DFT (r2SCAN) predicts that Mg$_{2}$RhIr [Fm$\bar{3}$m] has a 450 nm reflectance of 49 %, a 550 nm reflectance of 57 %, a 633 nm reflectance of 65 % and a 650 nm reflectance of 67 %.

DFT (r2SCAN) predicts that BiNbSe$_{2}$ [R$\bar{3}$m] has a distance between the nearest niobium and selenium atoms of 2.61 Å and a distance between the nearest bismuth and selenium atoms of 3.00 Å.

DFT (r2SCAN) gives BaCaAuSi$_{3}$ [Fmmm] a mean Bader charge on barium atoms of 1.21 e, a mean Bader charge on calcium atoms of 1.46 e, a mean Bader charge on gold atoms of -1.38 e and a mean Bader charge on silicon atoms of -0.43 e.

DFT (r2SCAN) predicts that Sc$_{2}$ZrNi$_{2}$ [P4/mbm] has a 450 nm reflectance of 50 %, a 550 nm reflectance of 50 %, a 633 nm reflectance of 55 % and a 650 nm reflectance of 55 %.

r2SCAN+U+rVV10 shifted to the HSE06 gap gives Al2VBr8 [C2/m] a lowest photon energy with direct absorption coefficient α$_{dir}$ ≥ 1 μm⁻¹ of 5.17 eV, a calculated absorption onset relative to the band gap of 1.05 eV, a lowest photon energy with direct absorption coefficient α$_{dir}$ ≥ 10 μm⁻¹ of 5.50 eV, a linear absorption coefficient (direct transitions, 589 nm) of 0.00 per μm and an ideal solar cell efficiency η (thickness L = 0.5 μm, direct absorption) of 0.0 %.

DFT (r2SCAN) predicts that La2Rh2AuSi3 [Amm2] has a 450 nm reflectance of 42 %, a 550 nm reflectance of 44 %, a 633 nm reflectance of 47 % and a 650 nm reflectance of 48 %.

DFT (r2SCAN) gives YCo$_{3}$H$_{2}$ [R$\bar{3}$m] a ΔE$_{f}$ of -0.20 eV/atom.

r2SCAN+U predicts that Ni$_{2}$MnF$_{6}$ [P$\bar{3}$1m] has a Mn quadrupolar coupling magnitude of 0.657 MHz, a highest nuclear quadrupole resonance frequency of manganese of 0.197 MHz, a principal component of the electric field gradient at the fluorine site of -8.30 ×10²¹ V/m² and an asymmetry parameter of the electric field gradient at F of 0.36.